PET-OMAD-S (machine-learned potential) run on NaCl-type HfC, uniaxial strain ∥ [001]: -3% finished: volume = 12.0 Å³ per atom
DFT-PBEsol run on Ti2HfCN2 in P-3m1 finished: density = 8.457 g/cm³, mean distance to the nearest neighbour = 2.164 Å, lattice constant a = 3.088 Å, lattice constant c = 7.469 Å, mean distance from the Ti site to its 6 nearest neighbours = 2.165 Å